{"formula": "Al₆Sb₄Te₃", "sg": "Cc", "xc": "r2SCAN+rVV10", "κ_ph,a (300 K, r2SCAN BTE) [W m-1 K-1]": 7.62, "lattice contribution to the thermal conductivity along b at 300 K (Boltzmann transport, r2SCAN meta-GGA) [W m-1 K-1]": 4.05, "c-axis κ_lat at 300 K from first-principles Boltzmann transport (r²SCAN) [W m-1 K-1]": 8.22, "r2SCAN BTE mean free path Λ_50 at 50% thermal conductivity accumulation at 300 K [nm]": 186.8, "average lattice thermal conductivity κ_L at 300 K without isotope scattering (Boltzmann transport equation, r2SCAN) [W m-1 K-1]": 6.97, "relative weight of four-phonon processes in the scattering of heat-conducting phonons at 300 K (r2SCAN Boltzmann transport) [%]": 13.4}
{"formula": "SrIr₂P₂", "sg": "P3₂21", "xc": "DFT (r2SCAN)", "κ_ph,a (300 K, r2SCAN BTE) [W m-1 K-1]": 5.40, "lattice contribution to the thermal conductivity along b at 300 K (Boltzmann transport, r2SCAN meta-GGA) [W m-1 K-1]": 5.40, "c-axis κ_lat at 300 K from first-principles Boltzmann transport (r²SCAN) [W m-1 K-1]": 9.43, "r2SCAN BTE mean free path Λ_50 at 50% thermal conductivity accumulation at 300 K [nm]": 61.7, "average lattice thermal conductivity κ_L at 300 K without isotope scattering (Boltzmann transport equation, r2SCAN) [W m-1 K-1]": 6.79, "relative weight of four-phonon processes in the scattering of heat-conducting phonons at 300 K (r2SCAN Boltzmann transport) [%]": 3.0}